Simulation summary

DFT-PBE predicts that Li3V3NbO8 (space group R-3m) (remark: not the ground state) has a maximum local spin moment of 1.875 Bohr magnetons. PBE+U predicts that CsKMnF4 (space group P4/mmm) has a maximum local spin moment of 4.660 Bohr magnetons.